MgZnO2 (space group Pmc21, orthorhombic) by HSE06 => calculated largest energy gap near the Fermi level 3.383 eV, calculated HOMO-LUMO gap 3.383 eV; vs measured: Mg0.5Zn0.5O (alloy): band gap = 4.5 eV (film)
MgZn3Se2Te2 (space group P3m1, trigonal), Zn-site Fe (next to 1 Se and 3 Te), 1 out of 12 by MACE-MPA-0 (machine-learned potential) => substitution energy 1.59 eV
Hf4S3Se3Te2 (space group P1, triclinic), neutral antisite Se on the S sublattice (site 1 of 3), 24-atom cell, chemical potentials of the pure elements by rVV10 (remark: doubtful: it relaxed to a cell whose proportions differ from the given one's by over 8%) => E_form 0.57 eV
SrPb2O2Cl2 (space group C2/m, monoclinic) by LDA => effective mass of electrons 0.55 m_e
BaCaBiBr (space group R-3m, rhombohedral), neutral vacancy on the Bi sublattice, periodic cell with 32 atoms by PBEsol => total spin moment per cell 1 Bohr magnetons, maximum local spin moment 0.047 Bohr magnetons
Zr3PtCu2Al3 (space group P31m, trigonal), neutral antisite Pt on the Al sublattice, periodic cell with 27 atoms by r2SCAN+SOC => near-Fermi-level density of states (DOS, window half-width ≈ 0.4 eV) 0.600 states/eV per atom
LaRh2GaGe (space group I4mm, tetragonal), Ga-site Cu, 1 out of 5 by PBEsol => near-Fermi-level density of states (DOS, window half-width ≈ 0.4 eV) 0.519 states/eV per atom
TaW3S5Se3 (space group Pm, monoclinic), W-site Mo (next to 2 S and 4 Se), 1 out of 6 by HSE06+D3(BJ) (remark: doubtful: the cells may differ in a second way, such as a distortion that only some of them made, so their differences needn't come from the stated change) => near-Fermi-level density of states (DOS, window half-width ≈ 0.4 eV) 0.110 states/eV per atom
LaBr3, film with its surfaces parallel to the (0001) planes, roughly 11 Å in thickness, outermost Br sites occupied by I by LDA => conduction band minimum below the vacuum level 3.78 eV
Ca4Pt3 (space group R-3m), (10-11) surface, 4.1 Å film by HSE06 (remark: doubtful: it includes the strain energy of another functional's geometry) => γ_surf 0.72 J/m^2
Sn3Pb (space group I-42d, tetragonal) by r2SCAN => ρ_calc 8.074 g cm⁻³, ⟨dNN⟩ 3.049 angstrom, cell length a 8.456 angstrom, lattice parameter c 6.482 angstrom, average distance from Sn to its 6 nearest neighbors 3.127 angstrom, average distance from Pb to its 6 nearest neighbors 3.213 angstrom
CsLaSTe (space group R3m, rhombohedral) by HSE06 => calculated largest energy gap near the Fermi level 2.326 eV, calculated HOMO-LUMO gap 2.326 eV
VGeO4 (space group I41md, tetragonal) by TM (remark: doubtful) => effective mass of electrons 2.71 m_e
Cu3Pt2Ag4 (space group Fmm2, orthorhombic) by BEEF-vdW (remark: doubtful: it includes the strain energy of another functional's geometry) => ΔEf 0.04 eV per atom
HfTi2C (space group Cmmm, orthorhombic), (100) face, t_film = 11.4 Å by r2SCAN => ⟨dNN⟩ 2.129 angstrom, extent of the slab's atomic coordinates along the surface normal 9.464 angstrom, minimum distance between any two atoms 2.074 angstrom
NbW6Mo5 (space group Immm), (001) surface, 13.4 Å film by PBEsol => γ_surf 3.37 J/m^2
SrAg4Zn (space group P-6m2), Pd substituting for Ag (8-fold site), 1 in 24 by PBEsol => substitution energy -0.59 eV
MgCdSSe (space group Cm, monoclinic) by r2SCAN+D4 => reciprocal of the direction-averaged inverse hole effective mass 0.623 m_e
Ta6W5Ru (space group Immm, orthorhombic), (001) face, t_film = 20.3 Å by PBEsol (remark: doubtful) => near-Fermi-level density of states (DOS, window half-width ≈ 0.2 eV) 0.610 states/eV per atom
KCuSi2 (space group P4/mmm, tetragonal) by HSE06 => atomic volume 41.6 Å^3/atom
Li4SrBi2 (space group R-3m, rhombohedral), (11-20) face, t_film = 7.2 Å by PBEsol => γ_surf 0.68 J/m^2
Hf3Ta2Ga3 (space group P63/mcm, hexagonal) by AM05 => near-Fermi-level density of states (DOS, window half-width ≈ 0.4 eV) 0.565 states/eV per atom
Sc6GeTe5 (space group C2/m, monoclinic) by PBEsol => θD^el 294.8 K
CsNaCd2Sb2 (space group P-3m1, trigonal) by HSE06 => calculated smallest direct gap 0.360 eV
BaSrIrGa (space group R3m, rhombohedral) by HSE06 => calculated energy gap 0.00 eV
AuAg5Te8 (space group I-4), neutral Au interstitial, 28-atom cell by r2SCAN => calculated HOMO-LUMO gap 0.000 eV
GaAlTeSe (space group P3m1), neutral Se-on-Ga antisite (next to 1 Al and 3 Te), 48-atom cell by LDA (remark: doubtful: the moment doesn't fit the electron count, so bands are partly filled on this k-mesh) => total spin moment per cell 0.873 Bohr magnetons, maximum local spin moment 0.399 Bohr magnetons
W6Ag (space group R-3, rhombohedral) by TM (remark: doubtful: it includes the strain energy of another functional's geometry) => ΔEf 0.28 eV per atom
PtCu3 (space group P63/mmc), (0001) surface, 8.4 Å film by HSE06 => near-Fermi-level density of states (DOS, window half-width ≈ 0.2 eV) 0.251 states/eV per atom
Mo2Se3Te (space group Pm, monoclinic), 2D sheet, 3 layers thick by rVV10 => near-Fermi-level density of states (DOS, window half-width ≈ 0.2 eV) 0.243 states/eV per atom
MgCd2SSe2 (space group Cmc21, orthorhombic) by MACE-MPA-0 (machine-learned potential) => GH 15.29 GPa, VRH Young's modulus 41.08 GPa, Voigt-Reuss-Hill Poisson ratio ν_VRH 0.343, aggregate compressional wave velocity VP 3.829 km s⁻¹, isotropic aggregate VS 1.871 km s⁻¹, θD^el 206.5 K
IrRhZnAl (space group P-43m, cubic) by MACE-MPA-0 (machine-learned potential) => B0 198 GPa